Calculated properties

Q: What does HSE06 hybrid DFT give for Sr2CN2ClBr (Cm, #8)?
A: The calculated energy gap is 5.33 eV.

Q: What does r2SCAN+SOC give for SnInCuTe4 (I-4, #82)?
A: The calculated energy gap is 0.43 eV.

Task: estimate the GW (G0W0 from HSE06) result for CuAgK2Te2 (P-6m2, #187).
Answer: calculated energy gap 1.66 eV

Q: What does HSE06+D3(BJ) give for Ge2BiSbSe6 (R3, #146)?
A: The calculated energy gap is 0.52 eV.

Task: estimate the HSE06 hybrid DFT result for ZnCuIr2 (P4mm, #99) (+1.5% uniaxial strain along [100]).
Answer: calculated energy gap 0.00 eV

Task: estimate the HSE06 hybrid DFT result for Al2GaYN4 (Cm, #8).
Answer: calculated energy gap 3.36 eV

Task: estimate the optPBE-vdW result for MgPd2Pt2 (Immm, #71).
Answer: calculated energy gap 0.00 eV

Q: What does evGW@r2SCAN give for YLaRbKTe4 (P2/m, #10)?
A: The calculated energy gap is 2.83 eV.

Task: estimate the HSE06 hybrid DFT result for silver aluminum sulfide (AgAlS2) (P-4m2, #115) (at 1 GPa).
Answer: calculated energy gap 2.74 eV
Measurements on AgAlS2 (chalcopyrite, I-42d) at ambient pressure find a band gap of 3.13 eV.

Task: estimate the WC result for Cu3AuPd2 (P4/mmm, #123).
Answer: calculated energy gap 0.00 eV

Task: estimate the GW (G0W0 from HSE06) result for RbCsHOCl (P1, #1) (+1.5% biaxial strain in the (001) plane).
Answer: calculated energy gap 6.02 eV

Q: What does SCAN give for A15 PtCr3 (Pm-3n, #223)?
A: The calculated energy gap is 0.00 eV.

Task: estimate the HSE06 hybrid DFT result for Co2FeSb (I4/mmm, #139) (remark: doubtful: it relaxed to a cell whose proportions differ from the given one's by over 8%).
Answer: calculated energy gap 0.00 eV

Q: What does vdW-DF2 give for vanadium diselenide (VSe2) (R-3m, #166)?
A: The calculated energy gap is 0.00 eV.

Q: What does r2SCAN+SOC give for PtRh3B4 (C222, #21)?
A: The calculated energy gap is 0.00 eV.

Q: What does optB88-vdW give for CoFe2Ge (P4/mmm, #123) (+0.5% biaxial strain in the (100) plane)?
A: The calculated energy gap is 0.00 eV.

Task: estimate the HISS result for ordered HgIn0.5Al0.5Br2 (P1, #1) (on the lattice of Hg2InAlCl4).
Answer: calculated energy gap 0.88 eV

Q: What does HSE06 hybrid DFT give for B3N2Sb (P-4m2, #115)?
A: The calculated energy gap is 0.00 eV.

Q: What does HSE06 hybrid DFT give for MoMg3P4 (Pmn2_1, #31)?
A: The calculated energy gap is 1.23 eV.

Q: What does DD-RSH-CAM give for AuCs2As (Cmcm, #63) (+0.75% biaxial strain in the (001) plane)?
A: The calculated energy gap is 1.82 eV.

Q: What does HISS give for Au3Zr (I4/mmm, #139)?
A: The calculated energy gap is 0.00 eV.

Q: What does DFT-LDA give for CoPt3Al4 (R3) (at 1.5 GPa)?
A: The calculated energy gap is 0.00 eV.

Task: estimate the HSE06 hybrid DFT result for TaVMoRu (P4mm) (+1% biaxial strain in the (100) plane).
Answer: calculated energy gap 0.00 eV

Task: estimate the HISS result for SnInTe3 (P-31m, #162).
Answer: calculated energy gap 0.89 eV